Simulation summary

Formula, Case, Functional, Smallest As–H separation [Å], Smallest As–C separation [Å]
gaseous AsH(tBu)⁺, "singlet, rearranged, cation of: (tert-butyl)hydridoarsenic", ωB97X-D3(BJ), 1.521, 1.942